According to r2SCAN+rVV10, a Si atom (in C3H9Si; bonded to 3 C, and to O of the surface) of reacted SiMe3Cl (split into C3H9Si (on O) and Cl (on Al)) on hydroxylated α-Al2O3(0001) substrate with 5.1 × 10¹⁴ terminal and 5.1 × 10¹⁴ bridging OH groups per cm² (areal coverage of 0.73 per square nanometer) (remark: other products may be lower) has a smallest bonded Si–C distance of 1.85 Å, a longest Si–C bond of 1.86 Å, a Si(adsorbate)-O(surface) bond distance of 1.72 Å and a vertical distance above the highest heavy atom of the adsorbate-free surface of 1.6 Å.